HISS run on indium gallium zinc oxide (P2/m), defect pair of a lithium-on-zinc substitution and a lithium-on-zinc substitution, cation-ordered structure, total magnetic moment 1 μB for q = +1 and 0 μB for q = 0 (remark: such values missed their lab check) finished: effective phonon energy (charge +1, along the +1/0 configuration coordinate) = 25 meV, relaxation energy (charge 0, from the geometry of charge +1) = 1.48 eV, Huang Rhys factor (charge 0, from the geometry of charge +1) = 48, effective phonon energy (charge 0, along the +1/0 configuration coordinate) = 27 meV, emission width at 0 K (electron capture at charge +1) = 0.48 eV
HSE06 run on hafnium orthosilicate (I41/amd), germanium-on-hafnium substitution, total magnetic moment 1 μB for q = +1 and 0 μB for q = 0 (remark: such values missed their lab check) finished: effective phonon energy (charge +1, along the +1/0 configuration coordinate) = 31 meV, relaxation energy (charge 0, from the geometry of charge +1) = 1.30 eV, Huang Rhys factor (charge 0, from the geometry of charge +1) = 31, effective phonon energy (charge 0, along the +1/0 configuration coordinate) = 36 meV, emission width at 0 K (electron capture at charge +1) = 0.61 eV
DD-r2SCAN run on baddeleyite (zirconium oxide), scandium-on-zirconium substitution, N↑ − N↓ equivalent to 2 μB at q = +1 and 1 μB at q = 0, higher-lying local minimum at q = 0 (remark: the same atoms are lower as another defect; such values missed their lab check) finished: effective phonon energy (charge +1, along the +1/0 configuration coordinate) = 33 meV, relaxation energy (charge 0, from the geometry of charge +1) = 1.27 eV, Huang Rhys factor (charge 0, from the geometry of charge +1) = 31, effective phonon energy (charge 0, along the +1/0 configuration coordinate) = 36 meV